Simulation summary

1. 1-methoxy-2-methyl-2-propanol adsorbed on α-cristobalite SiO2(101) with 4.9 single silanols per nm², coverage 0.61 per nm², intact: rev-vdW-DF2//r2SCAN+rVV10 (remark: the same calculation in r2SCAN+rVV10 missed its lab check) adsorption energy (negative if bound) -1.04 eV